First-principles data

Q: What does harmonic transition-state theory on r²SCAN+rVV10//rev-vdW-DF2 give for the loss of one H atom from adsorbed C2H5 to the Mo(110) surface, leaving CH3CH* and H* (remark: the same calculation in rev-vdW-DF2 missed its lab check on barriers)?
A: The log10 of the forward rate coefficient in s⁻¹ at 200 °C is 7.9, the log10 of the forward rate coefficient in s⁻¹ at 300 °C is 8.9, the log10 of the forward rate coefficient in s⁻¹ at 400 °C is 9.6 and the log₁₀(k_−1/s⁻¹), reverse step, per site with θ = 1 for each reacting adsorbate, T = 300 °C is 4.5.